First-principles data

At the r²SCAN on HSE06 geometries level, O-site N paired with an O-site vacancy (N_O–V_O) in monoclinic HfO₂ (space group #14) (charge 0, spin 1/2, on the O site with 4 Hf at a mean 2.20 Å and the O site with 3 Hf at a mean 2.08 Å, about C1 symmetry) shows a N↑ − N↓ summed over all Hf atoms of 0.66 electrons, a N↑ − N↓ summed over all N atoms of 0.06 electrons and a N↑ − N↓ summed over all O atoms of 0.28 electrons.